## (101)-oriented alpha-cristobalite SiO2 with a silanol number of 4.9 OH/nm2 (all single silanols), reaction O-Zr(MeCp)2(OMe)* + NH3 → O-Zr(MeCp)2(NH2)* + MeOH (co-reactant's ligand exchange; following O-H* + Zr(MeCp)2Me(OMe) → O-Zr(MeCp)2(OMe)* + CH4; the grafted Zr is bonded to one O of the surface), 1.63 nm² cell
transition-state theory on r²SCAN+rVV10 results
remark: this method missed its lab check on barriers; the products lie above the transition state
log10 of the rate of crossing the barrier in s⁻¹ (from the gas at 1 Torr, per free site, 100 °C): 0.4
log10 of the rate of crossing the barrier in s⁻¹ (from the gas at 1 Torr, per free site, 200 °C): 0.8
log10 of the rate of crossing the barrier in s⁻¹ (from the gas at 1 Torr, per free site, 300 °C): 1.1
log10 of the rate of crossing the barrier in s⁻¹ (from the gas at 1 Torr, per free site, 400 °C): 1.3
log10 of the rate constant of crossing the barrier in s⁻¹ (from the adsorbed state, 100 °C): 4.3
log10 of the rate constant of crossing the barrier in s⁻¹ (from the adsorbed state, 200 °C): 6.0